SnO2 (P42/mnm) with Bi on 4.17% of the Sn sites (1.1×10²¹ cm⁻³), periodic array of neutral dopants, at the undoped r2SCAN lattice, no spin-orbit coupling; r2SCAN (remark: not checked against measurements; its carriers are neither clearly free nor bound); mean energy of the minority-spin Bi s level in the conduction band (above the valence band edge): 1.87 eV; bottom of the minority-spin Bi s level in the conduction band (above the valence band edge): 1.74 eV; top of the minority-spin Bi s level in the conduction band (above the valence band edge): 1.97 eV; filling of the minority-spin Bi s level in the conduction band: 0.0 %; share on Bi of the minority-spin Bi s level in the conduction band: 30 %